{"compound": "bare anatase TiO2(101)", "system": "ordered monolayer of the phosphonic acid C12H11O3P (R-PO(OH)2 → RPO3H* + H*, R = biphenyl-4-yl, H* on a surface anion), 3.45 molecules per nm², 2 per cell", "method": "BEEF-vdW on rev-vdW-DF2 geometries", "remark": "not checked against measurements", "SAM formation energy per molecule vs the unfunctionalized surface and gas-phase precursor (negative if exothermic) [eV]": -2.18}
{"compound": "WSi2(110)/TaN(111)/WSi2(110) trilayer (C11b WSi2, 7 atomic layers of N-terminated rock-salt TaN)", "system": "layers given from bottom to top, coincidence supercell of 3:7:3 surface cells, strain ≤ 3.4%, close-packed directions rotated by 19° then 19° from one crystal to the next", "method": "DFT (r2SCAN)", "remark": "an idealized interface; a layer is distorted or partly rebuilt; a lower structure may exist", "WSi2/TaN interfacial spacing (WSi2 underneath) [Å]": 1.67, "smallest silicon-nitrogen distance between the lower WSi2 and the TaN [Å]": 1.84, "smallest silicon-tantalum distance between the lower WSi2 and the TaN [Å]": 3.14, "smallest tungsten-nitrogen distance between the lower WSi2 and the TaN [Å]": 2.09, "smallest tungsten-tantalum distance between the lower WSi2 and the TaN [Å]": 2.90}
{"compound": "the gas-phase dissociative electron attachment e⁻ + TaCl3 → TaCl2⁻ + Cl", "method": "B2GP-PLYP-D3(BJ)//ωB97X-D3(BJ)", "remark": "not checked against measurements; a ground state's spin is unsure", "thermochemical reaction threshold ΔE(0 K) [eV]": 3.31}
{"compound": "a single Mo adatom on Cu(100) with Si in a quarter of its top layer", "method": "transition-state theory on PBEsol with r2SCAN+rVV10's prefactor", "remark": "not checked against measurements; the adatom is metastable, as it's lower once it enters or rearranges the surface; functionals disagree on its spin; the added element's arrangement is assumed", "per-path rate constant for hopping in the lowest-barrier direction at 25 °C [s⁻¹]": 6.3e-06, "per-path rate constant for hopping in the lowest-barrier direction at 100 °C [s⁻¹]": 0.024, "per-path rate constant for hopping in the lowest-barrier direction at 250 °C [s⁻¹]": 280, "per-path rate constant for hopping in the lowest-barrier direction at 400 °C [s⁻¹]": 51000}
{"compound": "the gas-phase reaction MoH6 → MoH5 + H", "method": "a collision-limit estimate on ωB97M-V//PBE0-D3(BJ)", "remark": "not checked against measurements", "log10 k∞ (s⁻¹), upper bound, 200 °C": -10.6, "log10 k∞ (s⁻¹), upper bound, 300 °C": -5.6, "log10 k∞ (s⁻¹), upper bound, 400 °C": -2.2}
{"compound": "amorphous Ga2O3", "system": "Ga atom (neighbours O at 1.83, 1.89, 1.93, 2.02 and 2.07 Å; nearest metal Ga at 2.90 Å; 5.22 Å from the defect) at an O vacancy (charge +1; the missing O was bonded to 3 Ga; nearest metals Ga at 1.9 Å, Ga at 2.3 Å, Ga at 2.5 Å, Ga at 2.7 Å and Ga at 2.9 Å)", "method": "LAK on r2SCAN geometries", "remark": "not checked against measurements; a learned potential made the glass; the structure isn't a minimum in HSE06; the isotropic part lacks core polarization; this form is never the stable one in HSE06", "isotropic hyperfine coupling a_iso of gallium-69 [MHz]": 46.6, "smallest-magnitude principal component of the ⁶⁹Ga HFC tensor [MHz]": 45.5, "⁶⁹Ga hyperfine coupling Ayy (intermediate-magnitude principal value) [MHz]": 45.7, "principal ⁶⁹Ga HFCC (largest in magnitude) [MHz]": 48.7}
{"compound": "Fe adatom on a freestanding 2H-MoS2 monolayer", "method": "hybrid DFT (HSE06)", "remark": "such sites, shapes and spins missed their lab check", "distance from Fe to the nearest S atom, charge state q = -1 [Å]": 2.19, "vertical distance of Fe above the outermost atomic plane, charge -1 [Å]": 1.09, "Bader net charge on iron in charge state -1 [e]": 0.70}
{"compound": "Si–N bond-breaking reaction between HF and Si(NHSiH3)(NH2)2-NHSiH3 (silicon nitride in the cluster approximation) under aqueous conditions", "system": "3 additional explicit water molecules, 1 M etchant, associative mechanism", "method": "LC-ωPBE-D3(BJ)/SMD//B3LYP-D4", "remark": "this method missed its lab check; probably overstates the barrier, as another protonated group would leave first; ωB97M-V's Si-N barriers are far below those from measured etch rates", "Gibbs free energy barrier at 25 °C (largest rise from the reactants or any preceding minimum) [kJ/mol]": 60.9, "lg(k/s⁻¹) per bond from Eyring theory at 25 °C and c(etchant) = 1 mol/L": 2.1}